- Ba2Au4Ge5 in Fmmm, No. 69: r2SCAN meta-GGA states at the Fermi level per eV per atom of its element (Ba 5d) 0.56, states at the Fermi level per eV per atom of its element (Au 5d) 0.15, states at the Fermi level per eV per atom of its element (Ge 4s) 0.069, states at the Fermi level per eV per atom of its element (Ge 4p) 0.60